DFT results

Formula; Symmetry; Functional; Result; experiment
Hg4CdSe5; I-4m2, #119; r²SCAN+rVV10; "mass per unit volume 7.53 g cm⁻³; decomposition energy (negative if stable) 22 meV atom⁻¹; E_coh per atom 2.11 eV/atom"; -
Ag2ZnBe3Al2Te8; P1, #1; r²SCAN+rVV10; "mass per unit volume 5.35 g cm⁻³; decomposition energy (negative if stable) 27 meV atom⁻¹; E_coh per atom 3.36 eV/atom"; -
HfZnAsN; R-3m, #166; r2SCAN; "mass per unit volume 8.80 g cm⁻³; E_coh per atom 4.87 eV/atom"; -
OsIrSiP7; P1; r2SCAN; "mass per unit volume 6.56 g cm⁻³; decomposition energy (negative if stable) 34 meV atom⁻¹; E_coh per atom 4.89 eV/atom"; -
CsSrRu4As4; P4/nmm, #129; r2SCAN; "mass per unit volume 6.90 g cm⁻³; decomposition energy (negative if stable) 5 meV atom⁻¹; E_coh per atom 4.55 eV/atom; density of states at the Fermi energy 0.44 per eV per atom"; -
BiCrO3; Pnma; r²SCAN+U; mass per unit volume 8.80 g cm⁻³; BiCrO3 (perovskite, C2/c): density = 8.715 g/cm³ (from unit-cell volume)
BaBiO2(NO3); Cm, #8; r2SCAN; "mass per unit volume 5.49 g cm⁻³; decomposition energy (negative if stable) -19 meV atom⁻¹; E_coh per atom 4.38 eV/atom"; -
Zr3Co4Si4; Immm, #71; r2SCAN; "mass per unit volume 6.50 g cm⁻³; decomposition energy (negative if stable) 85 meV atom⁻¹; E_coh per atom 5.67 eV/atom; density of states at the Fermi energy 0.51 per eV per atom"; -
hexagonal cesium cadmium trichloride; P6_3/mmc, #194; r²SCAN+rVV10; "mass per unit volume 4.04 g cm⁻³; decomposition energy (negative if stable) -13 meV atom⁻¹; E_coh per atom 3.07 eV/atom"; density = 3.96 g/cm³ (single crystal, measured density)
In4SbAsP2; I-4; r²SCAN+rVV10; "mass per unit volume 5.28 g cm⁻³; decomposition energy (negative if stable) 21 meV atom⁻¹; E_coh per atom 3.24 eV/atom"; -
W2SeS3; Cmce; r2SCAN; "mass per unit volume 7.59 g cm⁻³; decomposition energy (negative if stable) 0 meV atom⁻¹; E_coh per atom 5.39 eV/atom"; -
Zr6Pb3C4; R3m, #160; r2SCAN; "mass per unit volume 8.47 g cm⁻³; decomposition energy (negative if stable) 50 meV atom⁻¹; E_coh per atom 6.40 eV/atom; density of states at the Fermi energy 0.32 per eV per atom"; -
CuHgBeAlTe4; I-4, #82; r²SCAN+rVV10; "mass per unit volume 6.15 g cm⁻³; decomposition energy (negative if stable) 6 meV atom⁻¹; E_coh per atom 3.16 eV/atom"; -
Sr2MgTeO6; R-3, #148; r2SCAN; "mass per unit volume 5.65 g cm⁻³; decomposition energy (negative if stable) -64 meV atom⁻¹; E_coh per atom 5.01 eV/atom"; -
MgCrZr2N4; I-4m2, #119; r2SCAN; "mass per unit volume 5.94 g cm⁻³; decomposition energy (negative if stable) 62 meV atom⁻¹; E_coh per atom 5.93 eV/atom; density of states at the Fermi energy 0.17 per eV per atom"; -
Heusler Co2ZrSn; Fm-3m; r2SCAN; "mass per unit volume 8.87 g cm⁻³; decomposition energy (negative if stable) -39 meV atom⁻¹; E_coh per atom 5.00 eV/atom; density of states at the Fermi energy 0.19 per eV per atom"; density = 8.99 g/cm³ (AlCu2Mn type, X-ray density)
TiSi35C36; P3m1, #156; HSE06+D3; "mass per unit volume 3.33 g cm⁻³; decomposition energy (negative if stable) 40 meV atom⁻¹"; -
Lu4Zr3O12; P-1, #2; r2SCAN; "mass per unit volume 7.95 g cm⁻³; decomposition energy (negative if stable) -20 meV atom⁻¹; E_coh per atom 7.39 eV/atom"; -
TiMnGe; Pnma, #62; r2SCAN; "mass per unit volume 6.42 g cm⁻³; decomposition energy (negative if stable) 30 meV atom⁻¹; E_coh per atom 4.48 eV/atom; density of states at the Fermi energy 0.22 per eV per atom"; -
cubic Hf3N4; I-43d; r2SCAN; "mass per unit volume 13.09 g cm⁻³; decomposition energy (negative if stable) 79 meV atom⁻¹; E_coh per atom 7.30 eV/atom"; density = 13.06 g/cm³ (cubic (c-Hf3N4))
Ba10Th5Ta8W2N30; I4/m, #87; r2SCAN; "mass per unit volume 8.96 g cm⁻³; decomposition energy (negative if stable) -23 meV atom⁻¹; E_coh per atom 6.47 eV/atom; density of states at the Fermi energy 0.08 per eV per atom"; -
La12BiMg3Al5Se27; P1, #1; r2SCAN; "mass per unit volume 5.50 g cm⁻³; decomposition energy (negative if stable) 23 meV atom⁻¹; E_coh per atom 4.80 eV/atom"; -
Hf2Ru5Ga2; Cmcm, #63; r2SCAN; "mass per unit volume 12.32 g cm⁻³; decomposition energy (negative if stable) 69 meV atom⁻¹; E_coh per atom 6.06 eV/atom; density of states at the Fermi energy 0.56 per eV per atom"; -
magnesium metaniobate; P-3, #147; r2SCAN; "mass per unit volume 4.85 g cm⁻³; decomposition energy (negative if stable) 90 meV atom⁻¹; E_coh per atom 6.42 eV/atom"; MgNb2O6 (magnocolumbite, Pbcn): density = 4.99 g/cm³
Ti16N17; P-6m2, #187; r²SCAN+rVV10; "mass per unit volume 5.34 g cm⁻³; decomposition energy (negative if stable) 72 meV atom⁻¹; E_coh per atom 6.77 eV/atom; density of states at the Fermi energy 0.37 per eV per atom"; -
Ca9(O2)(OH)16; C2/m; r2SCAN; "mass per unit volume 2.29 g cm⁻³; E_coh per atom 4.49 eV/atom"; -
Ti3Nb2WO14; C2/m, #12; r²SCAN+rVV10; "mass per unit volume 4.95 g cm⁻³; decomposition energy (negative if stable) 39 meV atom⁻¹; E_coh per atom 6.80 eV/atom"; -
NaCu5S3; P6_322, #182; r2SCAN; "mass per unit volume 5.02 g cm⁻³; decomposition energy (negative if stable) -16 meV atom⁻¹; E_coh per atom 3.71 eV/atom; density of states at the Fermi energy 0.06 per eV per atom"; -
Th2O3Te; P4/nmm, #129; r²SCAN+rVV10; "mass per unit volume 9.36 g cm⁻³; decomposition energy (negative if stable) 8 meV atom⁻¹; E_coh per atom 7.54 eV/atom"; -
Sr12RuGe3H6O4; Im-3, #204; r2SCAN; "mass per unit volume 4.62 g cm⁻³; decomposition energy (negative if stable) 35 meV atom⁻¹; E_coh per atom 3.85 eV/atom"; -
Ba5LaTh25P32; P2/m, #10; PBEsol; "mass per unit volume 7.61 g cm⁻³; density of states at the Fermi energy 0.44 per eV per atom"; -
Cu4WO5; P4/nmm; r²SCAN+U+rVV10; "mass per unit volume 6.05 g cm⁻³; decomposition energy (negative if stable) 158 meV atom⁻¹"; -